DFT results

Calculations on K4Mg2SnGe (Amm2) with r²SCAN yield an electrons per atom (filled shells, K 3p) of 6.0, a band centre from the valence band top (filled shells, K 3p) of -15.21 eV, an electrons per atom (filled shells, Sn 5s) of 1.7, a band centre from the valence band top (filled shells, Sn 5s) of -6.53 eV, an electrons per atom (filled shells, Sn 5p) of 4.1 and a band centre from the valence band top (filled shells, Sn 5p) of -0.90 eV.

Calculations on SrMn₅As₃ (Cmcm, #63) with r²SCAN yield a states at the Fermi level of 0.49 per eV per atom.

Calculations on CaCdSnO4 (Imma) with r²SCAN yield a distance to the next valence band of 0.07 eV.

With r²SCAN, we obtain for Np₂AsH₂S (P3̄m1, #164) a sizes of spin moments (with spin-orbit coupling, Np) of 2.83 μB.

With r²SCAN, we obtain for BaSr2In3 (P4/mmm) a nearest neighbours (Sr–In) of 3.50 Å and a nearest neighbours (Ba–In) of 3.69 Å.

With r²SCAN, we obtain for WNi4Pd (F-43m) a plasma frequency of 3.29 eV, a rms Fermi velocity of 2.50 ×10⁵ m/s, a resistivity times mean free path of 12.0 ×10⁻¹⁶ Ω m² and a spin polarisation of current of 5 %.

With r²SCAN, we obtain for BaSrZrO₄ (I4mm, #107) a mean Bader charge (Ba) of 1.53 e, a mean Bader charge (Sr) of 1.61 e, a mean Bader charge (Zr) of 2.62 e and a mean Bader charge (O) of -1.44 e.

With r2SCAN+U, we obtain for Ge₂VO₆ (C2/c, #15) a Curie temperature of 12 K, a mean field temperature of 31 K, a Curie Weiss temperature of 31 K, a magnon bandwidth of 32 meV, a spin wave stiffness of 24 meV Å² and an exchange stiffness of 0.08 pJ/m.

With r²SCAN, we obtain for V₁₂PtSi₃ (Pmmm, #47) an interband ε2 (3 eV) of 20 and an interband ε2 (5 eV) of 9.6.

Calculations on CaY₂SnN (P4/mmm, #123) with r²SCAN yield a field gradient Vzz (Sn) of 2.41 ×10²¹ V/m², a field gradient's asymmetry (Sn) of 0.00, a field gradient Vzz (N) of 0.84 ×10²¹ V/m², a field gradient's asymmetry (N) of 0.00, a quadrupole coupling size (N) of 0.417 MHz and a highest NQR line (N) of 0.313 MHz.

With r²SCAN, we obtain for HfNi₄Ga₃ (P4/mmm, #123) a nearest neighbours (Ni–Ga) of 2.50 Å and a nearest neighbours (Hf–Ni) of 2.62 Å.

With r²SCAN, we obtain for ZrCoRuAl (F4̄3m, #216) a formation energy of -0.62 eV/atom.

With r2SCAN+rVV10, we obtain for RbAuSe (Cmcm, #63) an electron effective mass of 0.41 m_e.

With r²SCAN, we obtain for Fe3Co (Cmmm) a reflectance (450 nm) of 52 %, a reflectance (550 nm) of 54 %, a reflectance (633 nm) of 57 % and a reflectance (650 nm) of 58 %.

With HSE, we obtain for Mg2MnSnO6 (R3) a calculated band gap of 3.38 eV.

With r²SCAN, we obtain for Ag2Ga3Al6 (R-3m) an interband ε2 (3 eV) of 8.2 and an interband ε2 (5 eV) of 1.8.